Computed values

Task: estimate the ωB97M-V//ωB97X-D3(BJ) result for the I⁻ + WO$_{2}$I⁺ ion-pair channel of gas-phase WO$_{2}$I$_{2}$ under electron impact (remark: not checked against measurements).
Answer: E$_{th}$ (thermochemical, 0 K) 9.36 eV

Q: What does CCSD(T)//ωB97X-D3(BJ) give for the gas-phase dissociative ionization e⁻ + InMe2(SiH3) → InMe(SiH3) + CH3⁺ + 2 e⁻ (remark: not checked against measurements)?
A: The E$_{th}$ (thermochemical, 0 K) is 12.48 eV.

Q: What does PBE0-D3(BJ)//ωB97X-D3(BJ) give for the gas-phase dissociative electron attachment e⁻ + AlH2Et → AlH2 + C2H5⁻ (remark: not checked against measurements)?
A: The E$_{th}$ (thermochemical, 0 K) is 3.46 eV.

Q: What does CCSD(T)//ωB97X-D3(BJ) give for the BF⁺ + H$_{2}$O + 2e⁻ channel in electron ionization of gas-phase BF(OH$_{2}$) (remark: not checked against measurements; the neutral has a lower form)?
A: The E$_{th}$ (thermochemical, 0 K) is 11.14 eV.

Task: estimate the B2GP-PLYP-D3(BJ)//ωB97X-D3(BJ) result for the gas-phase dissociative ionization e⁻ + HfEt(NMe2)3 → HfEt(NMe2)2⁺ (rearranged) + NMe2 + 2 e⁻ (remark: not checked against measurements).
Answer: E$_{th}$ (thermochemical, 0 K) 9.56 eV

Q: What does PBE0-D3(BJ)//ωB97X-D3(BJ) give for the gas-phase dissociative ionization e⁻ + InMeBr2 → InMeBr + Br⁺ + 2 e⁻ (remark: not checked against measurements)?
A: The E$_{th}$ (thermochemical, 0 K) is 15.14 eV.

Task: estimate the ωB97M-V//ωB97X-D3(BJ) result for the gas-phase dissociative electron attachment e⁻ + Ru(MeCp) → Ru⁻ + MeCp (remark: not checked against measurements; an atom's spin-orbit lowering may be too small).
Answer: E$_{th}$ (thermochemical, 0 K) 2.31 eV

Q: What does r2SCAN-D4//ωB97X-D3(BJ) give for the gas-phase dissociative ionization e⁻ + CFClBr → CFBr + Cl⁺ + 2 e⁻ (remark: not checked against measurements)?
A: The E$_{th}$ (thermochemical, 0 K) is 15.86 eV.

Q: What does r2SCAN-D4//ωB97X-D3(BJ) give for the gas-phase dissociative ionization e⁻ + AlCpCl → AlCl + Cp⁺ + 2 e⁻ (remark: not checked against measurements)?
A: The E$_{th}$ (thermochemical, 0 K) is 10.02 eV.

Q: What does ωB97M-V//ωB97X-D3(BJ) give for the F⁻ + ZrFCl$_{2}$⁺ ion-pair channel of gas-phase ZrF$_{2}$Cl$_{2}$ under electron impact (remark: not checked against measurements)?
A: The E$_{th}$ (thermochemical, 0 K) is 11.12 eV.

Task: estimate the ωB97M-V//ωB97X-D3(BJ) result for the electron-attachment-induced fragmentation of vapor-phase CHFBr$_{2}$ into CFBr$_{2}$⁻ and neutral H (remark: not checked against measurements).
Answer: E$_{th}$ (thermochemical, 0 K) 1.77 eV

Q: What does r2SCAN-D4//ωB97X-D3(BJ) give for the gas-phase dissociative electron attachment e⁻ + Mo(CO)2(CNMe) → Mo(CO)2 + CNMe⁻ (as loosely held pieces) (CNMe: methyl isocyanide) (remark: not checked against measurements; a ground state's spin is unsure)?
A: The E$_{th}$ (thermochemical, 0 K) is 2.79 eV.